Calculated properties

We ran HSE06 on Y on Hf's site next to interstitial H in monoclinic HfO2 (space group P21/c) (net spin 1 μB at charge -1 and 0 μB at charge -2, in a metastable form at charge -1) (remark: one charge is never the lowest (negative U); the pair isn't bound at some charges; such values missed their lab check) and found that its Franck–Condon shift dFC in charge state -1, from the geometry of charge state -2 is 1.66 eV, its S (q = -1, from the q = -2 geometry) is 53, its 1D effective phonon energy ħΩ, charge -1, -1/-2 CCD is 28 meV, its Franck–Condon shift dFC in charge state -2, from the geometry of charge state -1 is 2.06 eV, its S (q = -2, from the q = -1 geometry) is 53 and its 1D effective phonon energy ħΩ, charge -2, -1/-2 CCD is 36 meV.
We ran DD-r²SCAN on H_i–P_Si in low quartz (SiO2) (total magnetic moment 0 μB for q = 0 and 1 μB for q = -1) (remark: one charge is never the lowest (negative U); such values missed their lab check) and found that its Franck–Condon shift dFC in charge state 0, from the geometry of charge state -1 is 2.51 eV.